Simulation summary

Within r²SCAN with semicore states, an O atom (bonded to 3 In and 1 Zn at 1.88 to 2.45 Å) in amorphous In-Ga-Zn oxide (In:Ga:Zn = 4:2:3) (defect-free, quenched sample 4) (remark: such values missed their lab check; a learned potential made the glass; the sign means little, as η is near 1) is found to have a ¹⁷O quadrupolar coupling constant C_Q of 3.35 MHz.